Calculated properties

Formula; Space group; Theory; Remark; Result
Fe2Pt3Ni4; C2/m; PET-OMat-S (machine-learned potential); -; "G_Hill 80.78 GPa; modulus of elasticity (Hill average) 199.1 GPa; maximum phonon frequency at Γ (simulation cell) 239.8 1/cm; Poisson's ratio νH in the Hill approximation 0.232; vL (polycrystal) 4.150 km/s; aggregate shear-wave velocity VS 2.451 km/s"
Ta3W2Mo; P4/mmm; EAM (force field); -; "G_Hill 97.45 GPa; modulus of elasticity (Hill average) 256.7 GPa; c11 338.0 GPa; c12 180.8 GPa; c13 181.4 GPa; c33 339.2 GPa"
Ba2Cu3O5; Cmmm; MACE-MPA-0 (machine-learned potential); -; "G_Hill 46.08 GPa; modulus of elasticity (Hill average) 118.1 GPa; Poisson's ratio νH in the Hill approximation 0.281; vL (polycrystal) 5.097 km/s; aggregate shear-wave velocity VS 2.812 km/s; elastic Debye temperature θD 373.9 K"
CrPd2Ag; P4/mmm; PET-OMat-S (machine-learned potential); -; "G_Hill 56.11 GPa; modulus of elasticity (Hill average) 146.4 GPa; c11 179.8 GPa; c12 79.91 GPa; c13 111.3 GPa; c33 163.3 GPa"
In3AlP2Sb2; Cmm2; MACE-MPA-0 (machine-learned potential); -; "G_Hill 22.37 GPa; modulus of elasticity (Hill average) 59.05 GPa; maximum phonon frequency at Γ (simulation cell) 362.9 1/cm; Poisson's ratio νH in the Hill approximation 0.320; calculated Vickers hardness (empirical relation) 3.378 GPa; vL (polycrystal) 4.199 km/s"
InO; I4/mmm; PBEsol; -; "G_Hill 23.33 GPa; modulus of elasticity (Hill average) 64.55 GPa; c11 110.8 GPa; c12 104.7 GPa; c13 57.14 GPa; c33 169.0 GPa"
MgTe; Cmc2_1; HSE06; -; "G_Hill 13.20 GPa; modulus of elasticity (Hill average) 35.42 GPa; Poisson's ratio νH in the Hill approximation 0.342; vL (polycrystal) 3.828 km/s; aggregate shear-wave velocity VS 1.877 km/s; elastic Debye temperature θD 194.4 K"
Ba3SrPd2Au; R3m; PET-OMAD-S (machine-learned potential); -; "G_Hill 11.68 GPa; modulus of elasticity (Hill average) 31.10 GPa; maximum phonon frequency at Γ (simulation cell) 110.3 1/cm; ΔH_mix relative to Sr4Pd2Au (R-3m) and Ba4Pd2Au (R-3m) 10.07 meV atom⁻¹; Poisson's ratio νH in the Hill approximation 0.332; vL (polycrystal) 2.616 km/s"
Sc5Zn4Al; P4/mmm; PET-OMat-S (machine-learned potential); -; "G_Hill 39.50 GPa; modulus of elasticity (Hill average) 100.6 GPa; c11 98.01 GPa; c12 59.83 GPa; c13 63.61 GPa; c33 94.62 GPa"
Ba2RuAlO6; Fm-3m; MACE-MPA-0 (machine-learned potential); not the ground state; "G_Hill 76.16 GPa; modulus of elasticity (Hill average) 195.0 GPa; c11 215.0 GPa; c12 114.3 GPa; c44 100.5 GPa; Poisson's ratio νH in the Hill approximation 0.280"
Al2GaTe3; C2/m; PET-OMat-S (machine-learned potential); -; "G_Hill 24.84 GPa; modulus of elasticity (Hill average) 63.07 GPa; maximum phonon frequency at Γ (simulation cell) 268.1 1/cm; Poisson's ratio νH in the Hill approximation 0.270; vL (polycrystal) 3.799 km/s; aggregate shear-wave velocity VS 2.134 km/s"
CoAg3Cu4; R3m; SevenNet-l3i5 (machine-learned potential); -; "G_Hill 35.85 GPa; modulus of elasticity (Hill average) 98.55 GPa; c11 206.2 GPa; c12 120.1 GPa; c13 83.96 GPa; c33 194.3 GPa"
BaSrPo2; P4/mmm; PBEsol; -; "G_Hill 17.07 GPa; modulus of elasticity (Hill average) 43.05 GPa; ΔH_mix relative to BaPo (Fm-3m) and SrPo (Fm-3m) 17.95 meV atom⁻¹; Poisson's ratio νH in the Hill approximation 0.261; vL (polycrystal) 2.870 km/s; aggregate shear-wave velocity VS 1.632 km/s"
TlNO2; P3_121; MACE-MPA-0 (machine-learned potential); -; "G_Hill 3.59 GPa; modulus of elasticity (Hill average) 10.21 GPa; c11 26.92 GPa; c12 17.53 GPa; c13 17.78 GPa; c33 39.06 GPa"
Ga12Sn3Sb6TeS2; Fmm2; PBEsol; doubtful: the smearing may have much effect on the result; "G_Hill 23.68 GPa; modulus of elasticity (Hill average) 60.92 GPa"
Na5HCl2F2; C2/m; SevenNet-0+D3(BJ) (machine-learned potential); -; "G_Hill 19.58 GPa; modulus of elasticity (Hill average) 47.61 GPa; maximum phonon frequency at Γ (simulation cell) 736.4 1/cm; Poisson's ratio νH in the Hill approximation 0.216; vL (polycrystal) 4.868 km/s; aggregate shear-wave velocity VS 2.930 km/s"
HfSnS4; Pmc2_1; PET-OMAD-S+D3(BJ) (machine-learned potential); -; "G_Hill 27.28 GPa; modulus of elasticity (Hill average) 68.36 GPa; Poisson's ratio νH in the Hill approximation 0.253"
Ta5Au; Cmmm; EAM (force field); doubtful: it relaxed to a cell whose proportions differ from the given one's by over 8%; "G_Hill 57.66 GPa; modulus of elasticity (Hill average) 155.9 GPa; Poisson's ratio νH in the Hill approximation 0.352; vL (polycrystal) 3.896 km/s; aggregate shear-wave velocity VS 1.861 km/s; elastic Debye temperature θD 236.4 K"
Au3Sn3Bi2Sb; P1; MACE-MPA-0 (machine-learned potential); -; "G_Hill 8.54 GPa; modulus of elasticity (Hill average) 24.19 GPa; maximum phonon frequency at Γ (simulation cell) 136.8 1/cm; ΔH_mix relative to AuSnSb (R3) and AuSnBi (R3) 0.626 meV atom⁻¹; Poisson's ratio νH in the Hill approximation 0.416; vL (polycrystal) 2.427 km/s"
Mg5Zr4; I4/mmm; SevenNet-l3i5 (machine-learned potential); -; "G_Hill 24.56 GPa; modulus of elasticity (Hill average) 64.34 GPa; c11 87.44 GPa; c12 30.64 GPa; c13 50.57 GPa; c33 69.54 GPa"
chalcopyrite ZnSiP2; I-42d; HSE06; -; "G_Hill 57.82 GPa; modulus of elasticity (Hill average) 143.4 GPa; c11 146.3 GPa; c12 61.16 GPa; c13 67.30 GPa; c33 144.2 GPa"
Nb2Rh; I4/mcm; PET-MAD-S 1.6 (machine-learned potential); -; "G_Hill 51.14 GPa; modulus of elasticity (Hill average) 141.0 GPa; c11 256.3 GPa; c12 148.2 GPa; c13 157.9 GPa; c33 302.4 GPa"
Nb2Mo2Co3; P3m1; PBEsol; -; "G_Hill 137.5 GPa; modulus of elasticity (Hill average) 349.6 GPa; maximum phonon frequency at Γ (simulation cell) 371.8 1/cm; Poisson's ratio νH in the Hill approximation 0.271; vL (polycrystal) 6.711 km/s; aggregate shear-wave velocity VS 3.760 km/s"
Cs2Ni3S4; Fmmm; PBEsol; -; "G_Hill 8.44 GPa; modulus of elasticity (Hill average) 22.66 GPa; Poisson's ratio νH in the Hill approximation 0.342; vL (polycrystal) 2.803 km/s; aggregate shear-wave velocity VS 1.373 km/s; elastic Debye temperature θD 160.3 K"
Ca2GeP2; Cmc2_1; MACE-MPA-0 (machine-learned potential); doubtful: the cell is unstable against strain in DFT; "G_Hill 24.97 GPa; modulus of elasticity (Hill average) 64.55 GPa; Poisson's ratio νH in the Hill approximation 0.292; vL (polycrystal) 5.213 km/s; aggregate shear-wave velocity VS 2.824 km/s; elastic Debye temperature θD 331.0 K"
RbTlI2; R-3m; r2SCAN; -; "G_Hill 5.82 GPa; modulus of elasticity (Hill average) 15.28 GPa; c11 21.00 GPa; c12 7.63 GPa; c13 11.73 GPa; c33 17.51 GPa"
ZrTiSn; I4/mmm; PET-OMat-S (machine-learned potential); -; "G_Hill 50.89 GPa; modulus of elasticity (Hill average) 131.7 GPa; c11 138.7 GPa; c12 96.66 GPa; c13 73.29 GPa; c33 195.8 GPa"
Ga5Al3Sb8; Cm; PET-MAD-S 1.6 (machine-learned potential); -; "G_Hill 27.08 GPa; modulus of elasticity (Hill average) 68.74 GPa; Poisson's ratio νH in the Hill approximation 0.270; calculated Vickers hardness (empirical relation) 4.088 GPa"
Sc2AlN3; P2_1/m; PET-MAD-S 1.6 (machine-learned potential); -; "G_Hill 162.8 GPa; modulus of elasticity (Hill average) 388.2 GPa; Poisson's ratio νH in the Hill approximation 0.193; vL (polycrystal) 10.00 km/s; aggregate shear-wave velocity VS 6.171 km/s; elastic Debye temperature θD 931.8 K"
Zr3Ti2TaN6; C2/m; PET-OMAD-S (machine-learned potential); -; "G_Hill 124.6 GPa; modulus of elasticity (Hill average) 320.9 GPa; Poisson's ratio νH in the Hill approximation 0.287; vL (polycrystal) 7.146 km/s; aggregate shear-wave velocity VS 3.902 km/s; elastic Debye temperature θD 587.5 K"
CrMn2Ni; P4/mmm; PET-OMat-S (machine-learned potential); -; "G_Hill 45.17 GPa; modulus of elasticity (Hill average) 111.5 GPa; c11 116.3 GPa; c12 98.80 GPa; c13 35.03 GPa; c33 90.20 GPa"
CoAu5; P4/mmm; SevenNet-l3i5 (machine-learned potential); -; "G_Hill 18.38 GPa; modulus of elasticity (Hill average) 53.12 GPa; c11 187.8 GPa; c12 153.0 GPa; c13 153.3 GPa; c33 163.9 GPa"